{"compound": "bare NiSi(010), in the setting Pnma, whose b is the shortest axis", "system": "I atom (bonded to Si of the surface) of reacted HfI4 (split into HfI2 (on Ni and Si), I (on Ni) and I (on Si)), coverage 0.89 per nm²", "method": "r²SCAN+rVV10", "remark": "the thin slab distorts; the surface is metastable, as it has a lower form; other products may be lower", "d(I–Si_surf) [Å]": 2.58, "vertical position with respect to the top non-H surface atom prior to adsorption [Å]": 2.2}